Simulation summary

We ran B3LYP-D4/C-PCM with 12 explicit outer waters on VO2(C2H4NO2)(OH)⁻ (aq) (trigonal bipyramidal, singlet, ligand bound by 1 amine N and 1 carboxyl O; ligand, in any protonation state: glycinate) and found that its average distance from vanadium to the coordinated carboxyl oxygen is 2.040 angstrom, its mean coordination bond length ⟨V–N(amine)⟩ is 2.138 angstrom, its average vanadium–oxo bond length is 1.633 angstrom, its V–O(H) bond length (avg.) is 1.875 angstrom, its total number of HBs donated to the outer solvating waters is 3 and its number of hydrogen bonds accepted from outer-sphere water molecules is 8.